DFT results

compound; symmetry; case; theory; remark; calculated electronic band gap [eV]; experiment
Ga2PdY; Cmcm, #63; (010)-oriented surface, thickness t = 10.0 Å; HSE; -; 0.00; -
TeSe2; R-3m, #166; 2D sheet, 1-layer; HSE06+D3; -; 0.88; -
NpY3H8; Pm-3m, #221; -; r²SCAN; not the ground state; 0.00; -
V3Te; Pm-3n, #223; -; HSEsol; -; 0.00; -
Nb9Ta2; C2/m, #12; (001)-oriented surface, thickness t = 12.4 Å; HSE; -; 0.00; -
Sn2Nb; I4/mmm, #139; (001)-oriented surface, thickness t = 18.5 Å; HSE; -; 0.00; bulk Sn2Nb (Fddd): band gap = 0 eV (a metal, no gap)
AuPt2Hf; -; slab cut parallel to the (110) plane, ~12 Å thick; HSE; -; 0.00; -
Nb3TeI7; P3m1, #156; 2D sheet, 1-layer; HSE06+D3(BJ); -; 1.38; -
Ga4Rh5Fe; P4/mmm, #123; (110)-oriented surface, thickness t = 6.3 Å; r2SCAN+rVV10; -; 0.00; -
Zn3AgRh2; Cmmm, #65; (010)-oriented surface, thickness t = 6.3 Å; HSE; -; 0.00; -
SnZr2; P6_3/mmc, #194; -; HISS; -; 0.00; -
GaTi3; Pm-3m, #221; -; HISS; -; 0.00; -
VNbO5; P2_1/m, #11; (010)-oriented surface, thickness t = 9.2 Å; GGA-PBEsol; -; 1.30; -
TiMgN2; Pnma, #62; -; DD-RSH-CAM; -; 2.03; -
Ta2NbP3; R32; (10-10) surface, 6.6 Å film; GGA-PBEsol; -; 0.00; -
Zn2Cu4Y; I4/mmm, #139; (101)-oriented surface, thickness t = 7.8 Å; vdW-DF3-opt1; -; 0.00; -